First-principles data

LaIrSi3 (I4mm, #107), (001) biaxial strain, ε = -2% by PBEsol => average DOS within approximately ±0.2 eV of the Fermi level 0.309 states/eV per atom, polarization-averaged intraband plasma energy 3.919 eV, intraband plasma frequency ωp (E ∥ ab) 4.011 eV, c-axis Drude plasma frequency 3.728 eV, (ρλ)_avg over directions 19.35 10⁻¹⁶ Ω m², bulk resistivity × MFP, basal plane 18.87 10⁻¹⁶ Ω m²